First-principles data

[r²SCAN+U] Ta3UK4O12 in Im-3m: number of electrons in occupied 5d states per Ta atom = 2.3, mean energy of the filled tantalum 5d states measured from the valence band edge = -4.34 eV, number of electrons in occupied 2p states per O atom = 4.9, mean energy of the filled oxygen 2p states measured from the valence band edge = -3.04 eV
[r²SCAN+rVV10] SrPt2Bi2 in P21/m: number of electrons in occupied 5d states per Pt atom = 9.2, platinum 5d band centre (filled states only, Fermi level at zero) = -3.23 eV, number of electrons in occupied 6s states per Bi atom = 1.8, bismuth 6s band centre (filled states only, Fermi level at zero) = -11.35 eV, number of electrons in occupied 6p states per Bi atom = 3.5, bismuth 6p band centre (filled states only, Fermi level at zero) = -3.57 eV
[DFT-r2SCAN] BeFeSi in I4mm, recoil-free γ-ray resonance absorption by iron-57: isomer shift at Fe nuclei relative to bcc Fe = 0.10 mm/s, Mössbauer quadrupole splitting of iron = -1.40 mm/s, electric field gradient Vzz at Fe = -8.42 ×10²¹ V/m², asymmetry parameter of the electric field gradient at Fe = 0.00
[DFT-r2SCAN] Ru4Ta3Mg in Pmmm: bulk elastic modulus = 237 GPa